DFT results

Within DFT-HSE06, Li substituting for Au in La6Ir2CoAu (R3) (1 in 4) is found to have a substitution energy of 1.6 eV. A tungsten-for-niobium substitution in TaNbN (P-3m1) (1 out of 8) was studied in DFT-r2SCAN, where its substitution energy equals 1.5 eV. A tungsten-for-cobalt substitution (12-fold site) in Co2Al5 (P63/mmc) (1 out of 8) was studied in DFT-PBEsol, where its substitution energy equals 2.2 eV. A tantalum-for-niobium substitution (site 2 of 5) in Nb5CrCN5 (Pm) (1 out of 10) was studied in rMS-RPBEl (remark: not the ground state; doubtful: it includes the strain energy of another functional's geometry), where its substitution energy equals 0.2 eV. A tin-for-aluminum substitution (site 3 of 3) in Ca2Ag4Al5 (Fmmm) (1 out of 15) was studied in DFT-r2SCAN, where its substitution energy equals 0.2 eV. Within DFT-r2SCAN, a tantalum-for-zirconium substitution in SrZrGeO5 (C2/c) (1 out of 4) is found to have a substitution energy of 3.0 eV. Within SG4, a zirconium-for-niobium substitution in Nb3S4 (P63/m) (1 out of 12) (remark: doubtful: it includes the strain energy of another functional's geometry) is found to have a substitution energy of -0.9 eV. Within DFT-HSE06, Cs substituting for Ba (site 2 of 3) in Ba3LaTi4O12 (P4/mmm) (1 in 6) (remark: doubtful: it includes the strain energy of another functional's geometry) is found to have a substitution energy of 3.2 eV. Within r²SCAN+rVV10, a nickel-for-cobalt substitution in LaCoC2 (Cc) (1 out of 8) is found to have a substitution energy of -0.2 eV. Within r²SCAN+rVV10, a beryllium-for-nickel substitution in wolframite-type NiMoO4 (1 out of 4) (remark: not the ground state) is found to have a substitution energy of -2.8 eV. C substituting for N (next to 3 Hf and 3 V) in HfV3Ga2N2 (P3m1) (1 in 8) was studied in DFT (LDA) (remark: doubtful: it includes the strain energy of another functional's geometry), where its substitution energy equals 2.3 eV. Si substituting for As (site 2 of 2) in In6PAs2Sb3 (P3m1) (1 in 6) was studied in optB88-vdW, where its substitution energy equals 1.2 eV. A tin-for-aluminum substitution in hexagonal CsAlF4 (1 out of 6) was studied in DFT-PBEsol (remark: doubtful: two programs disagree under PBEsol), where its substitution energy equals 6.3 eV. Within DFT (LDA), a boron-for-silicon substitution in Cs2SiF6 (Fm-3m) (1 out of 4) is found to have a substitution energy of 7.8 eV. A scandium-for-tantalum substitution in TaNb2MoS8 (P-6m2) (1 out of 4) was studied in rVV10, where its substitution energy equals -0.5 eV. Within DFT-r2SCAN, a silicon-for-gallium substitution in LaAuGa2 (R-3m) (1 out of 16) is found to have a substitution energy of 0.1 eV. Ga substituting for Si (next to 6 Pt and 3 Zr) in Zr3Pt4Si4 (C2/m) (1 in 12) was studied in SOGGA (remark: doubtful: it includes the strain energy of another functional's geometry), where its substitution energy equals 0.6 eV. A sodium-for-molybdenum substitution in delta1-MoN (1 out of 27) was studied in DFT-PBEsol (remark: doubtful), where its substitution energy equals -0.2 eV. A palladium-for-platinum substitution in Zr4PtGa3 (Pmm2) (1 out of 4) was studied in DFT-PBEsol, where its substitution energy equals 0.9 eV. Within TM, In substituting for Al (12-fold site) in CoAg2Al2 (I4mm) (1 in 10) (remark: doubtful: it includes the strain energy of another functional's geometry) is found to have a substitution energy of 0.3 eV. Within SevenNet-l3i5 (machine-learned potential), an aluminum-for-indium substitution in TiAuIn2 (P4/mmm) (1 out of 16) is found to have a substitution energy of -0.6 eV. Within SevenNet-0 (machine-learned potential), an indium-for-silver substitution in AuAg2Sn (P4/mmm) (1 out of 16) is found to have a substitution energy of 0.1 eV. Within DFT-r2SCAN, a phosphorus-for-indium substitution in chalcopyrite AgInSe2 (1 out of 10) is found to have a substitution energy of 3.1 eV. Within rev-vdW-DF2, a cadmium-for-copper substitution (next to 3 Al, 3 Co, 1 Cu and 4 Hf) in Hf2CoCu3Al2 (P3m1) (1 out of 12) (remark: doubtful: it includes the strain energy of another functional's geometry) is found to have a substitution energy of 1.2 eV.